Computed values

| formula | symmetry | case | theory | remark | result |
|---|---|---|---|---|---|
| Ga4SnSb2Te | I-42m | - | r2SCAN+rVV10 and r2SCAN | - | average electronic permittivity εel 15.64 |
| KNa2AuO2 | Pnnm | holes | r2SCAN with spin–orbit coupling | The holes are so heavy that they may hop rather than move in bands, which the calculation assumes | Seebeck coefficient S at T = 600 K and doping concentration 1e+18 cm⁻³ 826 μV/K; Seebeck coefficient S at T = 600 K and doping concentration 1e+19 cm⁻³ 628 μV/K; Seebeck coefficient S at T = 600 K and doping concentration 1e+20 cm⁻³ 429 μV/K; Seebeck coefficient S at T = 600 K and doping concentration 1e+21 cm⁻³ 229 μV/K |
| ZnInAlS4 | I-4 | - | r2SCAN meta-GGA | - | Zn root mean square displacement (1D RMSD) at 298 K 0.111 Å; In root mean square displacement (1D RMSD) at 298 K 0.104 Å; Al root mean square displacement (1D RMSD) at 298 K 0.100 Å; S root mean square displacement (1D RMSD) at 298 K 0.104 Å |
| YVOSe2 | C2/m | at 600 K | r2SCAN meta-GGA | - | phononic part of the thermal conductivity for heat flow along the crystallographic a axis 1.6 W m-1 K-1; lattice thermal conductivity κl in the b direction 2.1 W m-1 K-1; lattice thermal conductivity along the c axis 1.3 W m-1 K-1 |
| Ag3SeO3F3 | R3 | - | r2SCAN meta-GGA | - | average phonon frequency 240 cm⁻¹; Debye temperature from the mean lattice vibrational frequency 460 K; largest phonon band gap 268 cm⁻¹; zero-point energy correction 44.6 meV atom⁻¹; cv at 298 K 0.424 kJ/(kg K) |
| Be2SnSiAs4 | I-4 | - | r2SCAN meta-GGA | - | u_rms,∥c(As, 298 K) 0.081 Å; √⟨u_⊥c²⟩ of As at 298 K 0.080 Å |
| Bi2Sn2Se5 | P-3m1 | - | r2SCAN with spin–orbit coupling | The undoped crystal's own electrons and holes change the coefficient by 10 μV/K or more up to 10¹⁹ per cm³ at 300 K, up to 10²⁰ at 600 K and up to 10²⁰ at 900 K, and the second set's often at heavier doping and lower temperature too. Those values hang on the gap, and on giving electrons and holes the same relaxation time. r2SCAN usually makes a gap too narrow. HSE06 gives these bands a gap of 0.14 eV | number density of carriers of each sign without doping at 300 K 4.5e+18 per cm³; number density of carriers of each sign without doping at 600 K 2.7e+19 per cm³; number density of carriers of each sign without doping at 900 K 7.2e+19 per cm³ |
| CaY2RhO6 | P21/c | - | PBEsol+U | - | position of the strongest infrared absorption band 501 cm⁻¹; maximum IR mode intensity 1272 km/mol; total infrared intensity 8801 km/mol; maximum polar LO phonon wavenumber 673 cm⁻¹ |
| Y2C | Fd-3m | - | r2SCAN meta-GGA | - | formation enthalpy -0.4 eV atom⁻¹ |
| tetragonal spinel CdMn2O4 | - | - | r2SCAN+U | - | formation enthalpy -1.9 eV atom⁻¹ |
| InOBr | Pmmn | - | r2SCAN+rVV10 | without LO-TO splitting | highest-frequency Γ mode without LO–TO splitting 631 cm⁻¹ |
| Zn3In2Te6 | R3 | holes | r2SCAN with spin–orbit coupling | The undoped crystal's own electrons and holes change the coefficient by 10 μV/K or more up to 10¹⁸ per cm³ at 900 K, and the second set's often at heavier doping and lower temperature too. Those values hang on the gap, and on giving electrons and holes the same relaxation time. r2SCAN usually makes a gap too narrow. HSE06 gives these bands a gap of 1.25 eV | Seebeck coefficient S at T = 900 K and doping concentration 1e+18 cm⁻³ 596 μV/K; Seebeck coefficient S at T = 900 K and doping concentration 1e+19 cm⁻³ 429 μV/K; Seebeck coefficient S at T = 900 K and doping concentration 1e+20 cm⁻³ 237 μV/K; Seebeck coefficient S at T = 900 K and doping concentration 1e+21 cm⁻³ 82 μV/K |